Computed values

Q: What does RPBE give for NdCoC2(1 1 1) surface (Amm2)?
A: The RPBE molecular adsorption energy of N2 is -0.91 eV.

Q: What does DFT-r2SCAN give for BaGdPt2 (Pmn21)?
A: The largest site-resolved magnetic moment is 7.06 Bohr magnetons, the magnetization is 0.82 T, the Fermi-level spin polarization magnitude is 13 % and the E(lowest non-FM order) − E(FM) is 6 meV per magnetic atom.

Q: What does PBEsol give for configuration 440080 of the (+1 C, +1 N, +1 H, −1 O) defect in m-ZrO2?
A: The energy change from the start is -0.72 eV.

Q: What does DFT-r2SCAN give for BaBe4Si3(1 0 3) surface (P4/mmm) (remark: perhaps lowered by a distortion)?
A: The surface formation energy is 0.63 J m⁻².